[DD-PBE0 on HSE06 geometries] gallium(III) nitride, Zn(Ga)-V(N) associate, charge +1, spin 1/2, about Cs symmetry, nucleus: Ga with 4 N at 1.93 to 1.99 Å, 6.24 Å from the atom with the most spin (remark: this charge is never the stable one; rough, as it's sensitive to the k-mesh; the isotropic part lacks core polarization): Fermi contact term for ⁶⁹Ga = 25.0 MHz, b(⁶⁹Ga) (axial hf term, A∥ = a + 2b) = 1.18 MHz
[hybrid DFT (HSE06)] alpha-aluminium oxide (R3̄c), Ga(Al)-V(Al) associate, charge -1, spin 1, about C1 symmetry, nucleus: Ga with 6 O at 1.81 to 2.19 Å, part of the defect, 6.56 Å from the atom with the most spin (remark: the isotropic part lacks core polarization): Fermi contact term for ⁶⁹Ga = -1.38 MHz, b(⁶⁹Ga) (axial hf term, A∥ = a + 2b) = 0.15 MHz
[PBEsol on HSE06 geometries] c-indium sesquioxide, Ga(In)-N(O) associate, charge 0, spin 1/2, on the In site with 6 O at a mean 2.19 Å, about C1 symmetry, nucleus: Ga with 4 O at 1.97 to 2.25 Å and 1 N at 2.00 Å, part of the defect, 2.0 Å from the atom with the most spin (remark: the isotropic part lacks core polarization): Fermi contact term for ⁶⁹Ga = -108 MHz, b(⁶⁹Ga) (axial hf term, A∥ = a + 2b) = -0.81 MHz
[r2SCAN on HSE06 geometries] beta-gallia (C2/m), Se(O), charge +3, spin 1/2, on the O site with 3 Ga at a mean 1.91 Å, about C1 symmetry, nucleus: Ga with 5 O at 1.89 to 2.03 Å and 1 Se at 2.63 Å, 2.63 Å from the atom with the most spin (remark: this charge is never the stable one; the isotropic part lacks core polarization; in a test radical the isotropic part was over 25% off the all-electron value): Fermi contact term for ⁶⁹Ga = -28.7 MHz, b(⁶⁹Ga) (axial hf term, A∥ = a + 2b) = 6.48 MHz
[PBEsol on HSE06 geometries] gallium(III) phosphide, Cd(Ga)-V(P) associate, charge +1, spin 1/2, about Cs symmetry, nucleus: Ga with 3 P at 2.31 to 2.32 Å, 4.3 Å from the atom with the most spin (remark: this charge is never the stable one; the isotropic part lacks core polarization): Fermi contact term for ⁶⁹Ga = 23.1 MHz, b(⁶⁹Ga) (axial hf term, A∥ = a + 2b) = 24.0 MHz
[DD-PBE0 on HSE06 geometries] gallium(III) arsenide, Ga(As)-Zn(Ga) associate, charge 0, spin 1/2, about Cs symmetry, nucleus: Ga with 3 As at 2.42 to 2.47 Å and 1 Ga at 2.50 Å, 2.5 Å from the atom with the most spin, mean of 2 alike (remark: probably depends on the cell's size; the isotropic part lacks core polarization): Fermi contact term for ⁶⁹Ga = 157 MHz, b(⁶⁹Ga) (axial hf term, A∥ = a + 2b) = 35.4 MHz
[PBEsol on HSE06 geometries] α-quartz silicon dioxide, As(Si)-Ga(Si) associate, charge +1, spin 1/2, about C1 symmetry, nucleus: Ga with 4 O at 1.75 to 1.94 Å, part of the defect, 1.94 Å from the atom with the most spin (remark: HSE06, which gave the structure, may spread the hole too far; the isotropic part lacks core polarization): Fermi contact term for ⁶⁹Ga = -58.8 MHz, b(⁶⁹Ga) (axial hf term, A∥ = a + 2b) = -0.88 MHz
[hybrid DFT (HSE06)] elemental silicon, Au(Si)-Ga(Si) associate, charge -1, spin 1/2, about Cs symmetry, nucleus: Ga with 3 Si at 2.39 Å and 1 Au at 2.65 Å, part of the defect, 3.89 Å from the atom with the most spin (remark: the isotropic part lacks core polarization): Fermi contact term for ⁶⁹Ga = -23.9 MHz, b(⁶⁹Ga) (axial hf term, A∥ = a + 2b) = -3.11 MHz
[DD-PBE0 on HSE06 geometries] baddeleyite (zirconium oxide), Ga(Zr)-La(Zr) associate, charge -1, spin 1/2, about C1 symmetry, nucleus: Ga with 5 O at 1.91 to 2.05 Å, part of the defect, 2.89 Å from the atom with the most spin (remark: this charge is never the stable one; the isotropic part lacks core polarization): Fermi contact term for ⁶⁹Ga = -38.1 MHz, b(⁶⁹Ga) (axial hf term, A∥ = a + 2b) = 0.46 MHz
[DD-PBE0 on HSE06 geometries] indium gallium zinc oxide (P2/m), Mg(Zn)-W(In) associate, Ga and Zn ordered in rows, charge +2, spin 1/2, on the In site with 6 O at a mean 2.19 Å, about C1 symmetry, nucleus: Ga with 5 O at 1.85 to 2.11 Å, 3.63 Å from the atom with the most spin (remark: sensitive to the k-mesh; the isotropic part lacks core polarization): Fermi contact term for ⁶⁹Ga = 27.7 MHz, b(⁶⁹Ga) (axial hf term, A∥ = a + 2b) = 1.43 MHz